transition-state theory on r2SCAN+rVV10 run on bare Ru(0001), tricarbonyl(trimethylenemethane)ruthenium adsorbed on a full inhibitor layer of 2,2,6,6-tetramethyl-3,5-heptanedione (enol) (bound by Hthd → C11H19O2* + ½ H2; 1.9 per nm²), less one molecule per cell,, 1.57 nm² cell, gas at 10 Pa (remark: not checked against measurements; with estimated vibrations) finished: log10 of the equilibrium fractional coverage by the intact molecule, ignoring reactions (250 °C) = -1.8
r2SCAN+rVV10 run on Hf(OMe)4 adsorbed on bare Cu(111), associative (non-dissociative) adsorption at 1.14 nm⁻² (remark: this method missed its lab check; counts from the monomer, though the vapour can be largely dimers) finished: adsorption energy (negative if bound) = -1.42 eV
LAK on r2SCAN geometries run on amorphous In-Ga-Zn oxide (In:Ga:Zn = 3:1:2), O atom (bonded to 3 In; 3.95 Å from the defect) at an O vacancy holding two H (charge 0; as two H on metals; the missing O was bonded to 4 In; nearest metals In at 1.9 Å, In at 2.2 Å, In at 2.4 Å, In at 2.4 Å and Ga at 3.4 Å) (remark: such values missed their lab check; a learned potential made the glass) finished: quadrupole coupling C_Q of ¹⁷O = 4.80 MHz
r2SCAN meta-GGA run on AlN [P63mc], ordered alloy formed by replacing 1 out of every 8 Al atoms with B, wurtzite-type, uncharged Al7BN8 cell in space group P3m1, under pure shear stress along [-12-10] on (10-10), remaining stresses relaxed finished: strain normal to the plane (at 12.6% shear strain) = 1.3 %
rev-vdW-DF2//r2SCAN+rVV10 run on bare Mo(110), reaction Ru(EtCp)2 → C14H17Ru* + H* (by C-H scission; Ru(EtCp)2 = bis(ethylcyclopentadienyl)ruthenium) at a full inhibitor layer of pyridine (bound by pyridine → C5H4N* + ½ H2; 4.6 per nm²), 1.54 nm² cell (remark: not checked against measurements; the inhibitors move aside, over an unknown barrier) finished: transition-state energy (relative to the separated reactants) = 1.31 eV, activation barrier (from the adsorbed state) = 1.98 eV, shift of the transition-state energy by the inhibitor (inhibited less uninhibited surface, each at its best site) = 4.01 eV, reaction energy (from the separated reactants to the adsorbed products) = 0.91 eV
r2SCAN+rVV10 run on bare Co(0001) slab, reaction [C5H14NSi]* + MoO2Cl2 → Cl* + [C5H14NSi]MoO2Cl* at a full inhibitor layer of (dimethylamino)trimethylsilane (bound by SiMe3(NMe2) → SiC5H14N* + ½ H2; 2.0 per nm²), less one molecule per cell,, cell footprint 1.47 nm² (remark: not checked against measurements; other bonds change too) finished: reaction energy (from the separated reactants to the adsorbed products) = -2.78 eV
rev-vdW-DF2 run on the reaction CH3C(CH)O* → CH3CCH* + O* on Al/Rh-terminated RhAl(110) (remark: not checked against measurements) finished: reaction energy (each species adsorbed separately) = -0.58 eV
transition-state theory on rev-vdW-DF2//r2SCAN+rVV10 run on amorphous HfO2 surface bearing 6.7 OH groups per nm², reaction MoCl5 → MoCl4* + Cl* at a full inhibitor layer of bis(dimethylamino)dimethylsilane (bound by SiMe2(NMe2)2 + H* → SiC4H12N* + C2H7N; 1.7 per nm²), 1.19 nm² supercell, gas pressure 10 Pa (remark: not checked against measurements; a higher saddle may lie on the way; a surface atom is drawn up, over an unknown barrier; an unconfirmed saddle; one patch of a glass that a learned potential made; with estimated vibrations) finished: log10 of the reverse rate constant in s⁻¹ (400 °C) = -0.1